| formula | space group | case | method | result |
|---|---|---|---|---|
| AgGaGeO₄ | #161 | - | DFT (r2SCAN) | mean atomic volume 19.8 A^3/atom |
| Ba₃Sc₂O₆ | #139 | - | DFT (r2SCAN) | lattice thermal conductivity κ_a at 300 K from r2SCAN BTE calculations 5.03 W/mK; κ_lat,b (300 K, BTE, r2SCAN) 5.03 W/mK; c-axis phonon thermal conductivity κ_ph at T = 300 K (Boltzmann transport equation, r²SCAN meta-GGA) 3.24 W/mK; cutoff MFP giving half of the total lattice thermal conductivity at 300 K by the BTE with the r2SCAN meta-GGA 16.9 nm; mean κ_lat at 300 K with no phonon–isotope scattering (r2SCAN phonon BTE) 4.44 W/mK; four-phonon contribution to the total scattering rate of heat-carrying phonons at 300 K (BTE, r2SCAN) 9.9 % |
| Ba₂Mn₂As₂O | #194 | - | r²SCAN+rVV10 | shear modulus 34 GPa; Young's modulus E 85 GPa |
| Ag₂In₂Te₃S | #5 | temperature: 600, bands: hse06, carriers: electrons, doping: 19 | AMSET without the carriers' screening of phonons (r²SCAN's bands fitted to HSE06's, with spin-orbit coupling) | AMSET-predicted Seebeck coefficient α at 600 K for 10¹⁹ cm⁻³ electron doping -136 μV/K; maximum n-type power factor along the best axis at 600 K (AMSET) 6.3 μW/(cm K²); n-type power factor anisotropy at 600 K (AMSET, best-axis peak over worst-axis value at the same doping) 1.2 |
| Ti₃Mo₃B₄ | #38 | - | DFT (r2SCAN) | bulk modulus B 254 GPa |
| Li3CuNb4O12 | P1 | - | DFT (r2SCAN) | electronic dielectric constant 5.81; lowest zone-centre optical mode frequency 68 cm^-1; highest optical phonon frequency for q → 0 including the nonanalytic term 875 cm^-1; frequency of the softest polar mode 68 cm^-1; static birefringence Δn(0) 1.42 |
| MnP-type CrP | #62 | gap: HSE06, wavelength: 193, period: 100, width: 30, height: 150 | Meep, on r²SCAN | wire-grid polarizer extinction ratio at 193 nm 26.4 dB; optical transmission through the wire-grid polarizer (WGP) at 193 nm 36 % |
| Cu₂CdSiSeS₃ | #8 | temperature: 300, mass of: Cu, mass: 107.9 | Boltzmann equation in r²SCAN, with Cu's mass set to 107.9 | Tr(κ_ph)/3 at T = 300 K from the phonon Boltzmann equation at the r2SCAN level, with one atomic species assigned a different mass 3.06 W/mK; maximum directional κ_L at 300 K from the r2SCAN phonon Boltzmann transport equation with one element's mass modified 3.48 W/mK; κ_lat along the lowest-conductivity axis (T = 300 K, BTE, r²SCAN, mass of one atomic species changed) 2.53 W/mK; κ_lat anisotropy ratio (max/min) at 300 K from the r2SCAN phonon BTE with mass substitution on a single element 1.37; isotopically pure average lattice thermal conductivity at 300 K (r2SCAN, BTE, one element's mass changed) 3.09 W/mK; r²SCAN BTE mode-averaged phonon linewidth normalized by frequency at 300 K with mass substitution on one element 2.90 % |